Computed values

Within r²SCAN, Nb4P3 (Cmcm, no. 63) is found to have a mean Bader charge (Nb) of 1.09 e and a mean Bader charge (P) of -1.46 e.
Within r²SCAN, Y3Mg2Au4 (Amm2, no. 38) is found to have a mean Bader charge (Y) of 1.74 e, a mean Bader charge (Mg) of 1.45 e and a mean Bader charge (Au) of -2.03 e.
CaRuO3 (R-3c) was studied in r²SCAN, where its mean Bader charge (Ca) equals 1.61 e, its mean Bader charge (Ru) equals 1.84 e and its mean Bader charge (O) equals -1.15 e.
MgZrTi3S8 (R-3m, no. 166) was studied in r²SCAN, where its mean Bader charge (Mg) equals 1.71 e, its mean Bader charge (Zr) equals 2.11 e, its mean Bader charge (Ti) equals 1.80 e and its mean Bader charge (S) equals -1.15 e.
Within r²SCAN, Zr2TiRu3 (P4/mmm, no. 123) is found to have a mean Bader charge (Zr) of 1.54 e, a mean Bader charge (Ti) of 1.45 e and a mean Bader charge (Ru) of -1.51 e.
Within r²SCAN+U, Tl4WF7 (C2/m, no. 12) is found to have a mean Bader charge (Tl) of 0.84 e, a mean Bader charge (W) of 2.22 e and a mean Bader charge (F) of -0.79 e.
Within r²SCAN+U, CoMn2Ti3(PO4)6 (P1, no. 1) is found to have a mean Bader charge (Co) of 1.53 e, a mean Bader charge (Mn) of 1.64 e, a mean Bader charge (Ti) of 2.49 e, a mean Bader charge (P) of 3.90 e and a mean Bader charge (O) of -1.49 e.
ZrNi6Sn (P4/mmm, no. 123) was studied in r²SCAN, where its mean Bader charge (Zr) equals 1.58 e, its mean Bader charge (Ni) equals -0.35 e and its mean Bader charge (Sn) equals 0.55 e.
Within r²SCAN, Ca2Pd4Zn3 (Cmce, no. 64) is found to have a mean Bader charge (Ca) of 1.38 e, a mean Bader charge (Pd) of -0.80 e and a mean Bader charge (Zn) of 0.15 e.
Within r²SCAN+rVV10, C14H14N2O3 (P-1, no. 2) is found to have a mean Bader charge (C) of 0.35 e, a mean Bader charge (H) of 0.09 e, a mean Bader charge (O) of -1.20 e and a mean Bader charge (N) of -1.30 e.
Within r²SCAN, orthorhombic perovskite NdScO3 is found to have a mean Bader charge (Nd) of 2.18 e, a mean Bader charge (Sc) of 2.07 e and a mean Bader charge (O) of -1.42 e.
Within r²SCAN+rVV10, TiTa4S10 (R3m) is found to have a mean Bader charge (Ti) of 1.78 e, a mean Bader charge (Ta) of 1.87 e and a mean Bader charge (S) of -0.92 e.
Within r²SCAN, KSbO2 (C2/c, no. 15) is found to have a mean Bader charge (K) of 0.85 e, a mean Bader charge (Sb) of 1.81 e and a mean Bader charge (O) of -1.33 e.
Within r²SCAN+rVV10, GaSiSe3 (P-31m, no. 162) is found to have a mean Bader charge (Ga) of 1.09 e, a mean Bader charge (Si) of 1.65 e and a mean Bader charge (Se) of -0.91 e.
TaW (Cmme, no. 67) was studied in r²SCAN, where its mean Bader charge (Ta) equals 0.24 e and its mean Bader charge (W) equals -0.24 e.
CrCoPt2 (I4/mmm, no. 139) was studied in r²SCAN, where its mean Bader charge (Cr) equals 1.09 e, its mean Bader charge (Co) equals 0.44 e and its mean Bader charge (Pt) equals -0.77 e.